WC predicts that BaLuO₆Br (space group P312, trigonal) (remark: without LO-TO splitting) has a highest Γ-point phonon frequency of 574 1/cm.

DFT-PBEsol predicts that HgZn5Se6 (space group P3m1) (remark: without LO-TO splitting) has a highest Γ-point phonon frequency of 239 1/cm.